{"compound": "Pt₇ZrGe₂", "space_group": "No. 139", "system": "(100) facet, 8.0-Å-thick slab", "method": "rev-vdW-DF2", "work function [eV]": 5.15}